According to r²SCAN+rVV10, BaSnSiS4 (P2_1/m) (remark: has imaginary modes) has a most imaginary phonon frequency of -25 cm-1, a max. phonon frequency of 569 cm-1 and a highest zone-centre LO frequency of 569 cm-1.
According to DFT-r2SCAN, Ag2CrV2S6 (C2/m) (remark: has imaginary modes) has a most imaginary phonon frequency of -134 cm-1.
According to DFT-r2SCAN, rock-salt AgF (Fm-3m) (remark: has imaginary modes) has a most imaginary phonon frequency of -20 cm-1.
At the DFT-r2SCAN level, Ca3ZnO4 (Cmmm) (remark: has imaginary modes) shows a most imaginary phonon frequency of -41 cm-1, a max. phonon frequency of 577 cm-1 and a highest zone-centre LO frequency of 577 cm-1.
According to r²SCAN+U, Y3Mn2Sb3O14 (R-3m) (remark: has imaginary modes) has a most imaginary phonon frequency of -24 cm-1 and a max. phonon frequency of 821 cm-1.
According to r²SCAN+U, Sr2CoWO6 (C2/m) (remark: has imaginary modes) has a most imaginary phonon frequency of -50 cm-1 and a max. phonon frequency of 842 cm-1.
According to DFT-r2SCAN, CaYO2(O2) (Cm) (remark: has imaginary modes) has a most imaginary phonon frequency of -33 cm-1.
According to DFT-r2SCAN, BiScV2O8 (P-3m1) (remark: has imaginary modes) has a most imaginary phonon frequency of -80 cm-1, a max. phonon frequency of 1001 cm-1 and a highest zone-centre LO frequency of 1001 cm-1.